crystal  symmetry  system  method  result
Zr2FeRh  P4/mmm  -  HSE06  D(E) averaged from about 0.2 eV below to about 0.2 eV above EF 0.536 states/eV per atom; near-EF spin polarization 10.16 %; maximum atom-resolved spin moment 2.790 μB
Al3InAs4  P-43m  at 6 GPa  BLYP  min. optical phonon freq. at Γ (imag. as negative) 67.03 cm-1; mean electronic dielectric constant ε∞ 9.974; mean long-wavelength refractive index 3.158; optical anisotropy Δn (ne − no) 0.000
Al3InSi2O10  Pnn2  -  HSE06  calculated E_gap 5.9 eV
V6CoSe2  P-62m  -  MACE-MPA-0 (machine-learned potential)  bulk modulus B 154 GPa